DFT results

r2SCAN+rVV10 run on amorphous InGaZnO4, reaction In-O + HBr → In-Br + H-O of one molecule with one In-O bond, at one 2.07 Å bond picked for a low product, with the attacked In bonded to 6 O, and the leaving O to 1 Ga and 2 In at angles of 98° and 159° to the bond (remark: a learned potential made the glass) finished: calculated Γ-point band gap of the cell before the molecule is introduced = 1.49 eV
r2SCAN+rVV10 run on O-deficient orthorhombic Pca2_1 ZrO2 with uncompensated vacancies on 1.56% of the O sites, (001) film at 0% biaxial strain, Zr32O63 cell, uniform polarization reversal with oxygen crossing the cation planes, through Pbcm finished: mean anion–cation relative displacement = 0.694 Å, effective charge of an anion over its travel = -2.02 e
r2SCAN meta-GGA run on amorphous In-Zn mixed oxide with a molar In-to-Zn ratio of 1:5, O atom (of a hydroxyl; neighbours Zn at 1.96 Å (which has 4 O), Zn at 2.00 Å (4 O), Zn at 2.21 Å (5 O); H at 0.976 Å; 0.98 Å from the defect) at interstitial H (charge -1; as a hydroxyl; nearest metals Zn at 2.3 Å, Zn at 2.5 Å, Zn at 2.5 Å, Zn at 2.5 Å and In at 2.8 Å) (remark: such values missed their lab check; a learned potential made the glass; it may ionize in a larger cell; metals trap two of the electrons, and in HSE06 such forms are almost never as stable as charge +1; includes a lasting rearrangement of the glass) finished: C_Q(¹⁷O) = -5.57 MHz, quadrupolar asymmetry = 0.68
HSE06-D3(BJ) on r2SCAN+rVV10 geometries run on bilayer of H-WSeTe (Se-W-Te from the bottom) in AbA AbA stacking, sites lettered from the bottom, anions in capitals (remark: not checked against measurements; sensitive to the layer spacing, which this method didn't relax) finished: total energy referenced to the AbA BcB-stacked structure = 167.06 meV per unit cell
BEEF-vdW on rev-vdW-DF2 geometries run on clean rhodium (111) surface, ordered monolayer of the carboxylic acid C13H10O2 (R-COOH → RCOO* + ½ H2, R = biphenyl-4-yl), 4.6 molecules per nm², 2 per cell (remark: this kind of calculation missed its lab check; such changes were mostly too negative) finished: work function change upon coating = -1.76 eV
r2SCAN ΔSCF on r2SCAN+rVV10 geometries run on clean Ge(100)-p(2×2) with buckled dimers, N atom (bonded to 2 C and Si, and to Ge of the surface; one of 2 alike) of intact adsorbed SiH(NMe2)3, coverage 0.78 per nm² (remark: not checked against measurements) finished: chemical shift ΔE_b of the N 1s core level relative to N with 2 C and one Si as bonded neighbours in an isolated HSi(NMe2)3 molecule = 1.35 eV, N 1s BE shift (initial-state only, vs. N bound to 2 C and Si in (Me2N)3SiH gas) = 3.64 eV, final-state effect in the N 1s core-level binding energy shift with respect to N coordinated to 2 C and Si in gas-phase 3DMAS = -2.29 eV
DFT-LDA run on Pca2₁ HfO2 with 6.25% Ba on cation sites, compensated by vacancies on 3.12% of O sites, (111) film at +2% biaxial strain, one quasi-random Hf30Ba2O62 cell, uniform polarization reversal with oxygen crossing the cation planes, through Pbcm (remark: the same calculation in r2SCAN+rVV10 missed its lab check; real films switch at far lower fields) finished: intrinsic switching field from the maximum slope of the energy path, forward = 17.0 MV/cm, intrinsic coercive field from the maximum slope of the switching path, backward = 17.4 MV/cm
rev-vdW-DF2//r2SCAN+rVV10 run on clean (2×1)-reconstructed Si0.75Ge0.25(001) under −1.0% epitaxial strain, matched to Si, reaction Bi (adatom) + Si (top layer) → Bi (top layer) + Si (adatom) (an adatom's exchange into the top layer), 2.36 nm² cell (remark: not checked against measurements; one random arrangement of the alloy) finished: E_rxn = -0.16 eV, reaction energy to the product, at the best site found = -0.26 eV